DFT results

Compound & Symmetry & System & Theory & Result \\
\hline
CdZnAs$_{4}$ & F222 & - & r²SCANh & calculated band gap 1.2 eV \\
Pb2MgMoO6 & Pnma & - & r²SCAN+U & volume 13 Å³ per atom \\
Mn$_{2}$TiGe & Fm$\bar{3}$m & double counting: fixed, bands: r2scan, kelvin: 600 & r²SCAN+DMFT at 600 K with a fixed double counting, paramagnetic, with an assumed rate for phonons & resistivity at 600 K by DMFT 142 μΩ cm \\
CoFe2TcO6 & R3 & - & r²SCAN+U & density 5.81 g/cm³; energy above competing phases 23 meV/atom \\